Simulation summary

Q: What does r2SCAN+D3(BJ) give for Ge₃TeS₃Se₂ [P3m1, trigonal]?
A: The formation energy is -0.18 eV atom⁻¹.

Task: estimate the GGA-PBEsol result for MnHf₂S₄ [C2/m, monoclinic].
Answer: formation energy -1.37 eV atom⁻¹

Task: estimate the GGA-PBEsol result for HgAsP [C2, monoclinic].
Answer: formation energy 0.09 eV atom⁻¹

Q: What does r2SCAN+rVV10 give for HgSnSeTe [Amm2]?
A: The formation energy is -0.15 eV atom⁻¹.

Q: What does HSE give for ZnNaSeH [R-3m, rhombohedral]?
A: The formation energy is -0.67 eV atom⁻¹.

Task: estimate the r²SCAN result for RhGe₄ [P3₁21, trigonal].
Answer: formation energy -0.13 eV atom⁻¹

Q: What does SCAN+rVV10 give for CoCu₂Se₃ [Pmmn, orthorhombic] (remark: doubtful: it includes the strain energy of another functional's geometry)?
A: The formation energy is -0.09 eV atom⁻¹.

Q: What does DFT-LDA give for ZrBa₂S₂Te₂ [I4/mmm, tetragonal] (remark: doubtful: it includes the strain energy of another functional's geometry)?
A: The formation energy is -1.81 eV atom⁻¹.

Q: What does optB88-vdW give for MoLiNa₂O₃F₃ [R3, rhombohedral] (remark: doubtful: it includes the strain energy of another functional's geometry)?
A: The formation energy is -2.74 eV atom⁻¹.

Task: estimate the PET-OMat-S (machine-learned potential) result for Nb₅TaC₃Se₆ [Cm, monoclinic] (remark: doubtful: it includes the strain energy of another functional's geometry).
Answer: formation energy -0.78 eV atom⁻¹

Task: estimate the GGA-PBEsol result for Li₃Co₂Hf₃ [P-62m, hexagonal].
Answer: formation energy -0.05 eV atom⁻¹

Task: estimate the PET-OMat-S (machine-learned potential) result for CrMoFe2As4 [Pm].
Answer: formation energy -0.16 eV atom⁻¹

Task: estimate the MACE-MPA-0+D3(BJ) (machine-learned potential) result for ZrLaNO₂ [Pmma, orthorhombic].
Answer: formation energy -2.79 eV atom⁻¹

Task: estimate the MACE-MPA-0+D3(BJ) (machine-learned potential) result for RhSeSO₈ [Cm, monoclinic] (remark: doubtful: it relaxed to a cell whose proportions differ from the given one's by over 8%).
Answer: formation energy -0.92 eV atom⁻¹

Task: estimate the HSE result for P2O2Te [I4/mmm].
Answer: formation energy 0.05 eV atom⁻¹

Q: What does GGA-PBEsol give for Mo₂SnSe₂Te₄ [P3m1, trigonal] (remark: doubtful: it includes the strain energy of another functional's geometry)?
A: The formation energy is -0.12 eV atom⁻¹.

Task: estimate the HSE06+D3(BJ) result for BiScSeTe₂ [R-3m, rhombohedral] (remark: doubtful: it includes the strain energy of another functional's geometry).
Answer: formation energy -0.92 eV atom⁻¹

Q: What does HSE give for Sn₂GeSi₅ [Imm2, orthorhombic]?
A: The formation energy is 0.14 eV atom⁻¹.

Q: What does SCAN give for Al₆Cu₃Pt [P3m1, trigonal] (remark: doubtful: it includes the strain energy of another functional's geometry)?
A: The formation energy is -0.54 eV atom⁻¹.

Q: What does r²SCAN give for Sn₄Nb [I-42m, tetragonal]?
A: The formation energy is 0.08 eV atom⁻¹.

Q: What does optPBE-vdW give for HfCaK₂Se₄ [P2/m, monoclinic]?
A: The formation energy is -1.59 eV atom⁻¹.

Task: estimate the r²SCAN result for InAl2GaP3As [Pm].
Answer: formation energy -0.56 eV atom⁻¹

Task: estimate the BEEF-vdW result for Zr2HgAl [P4/mmm].
Answer: formation energy -0.26 eV atom⁻¹

Q: What does r²SCAN give for HgMg₅Se₃Te₃ [P3m1, trigonal] (remark: doubtful: it includes the strain energy of another functional's geometry)?
A: The formation energy is -1.05 eV atom⁻¹.